According to mBJ, In8Te2Se3S3 in Cm, No. 8 has a hole mass (harmonic mean over directions) of 0.390 m_e.